DFT results

With PBEsol, we obtain for HfNb11 in Cmmm a computed electronic band gap of 0.00 eV. With PET-OMat-S (machine-learned potential), we obtain for the (110) surface of Ta5Ru in P4/mmm (slab thickness = 6.8 Å) a surface energy per unit area of 2.43 J/m^2.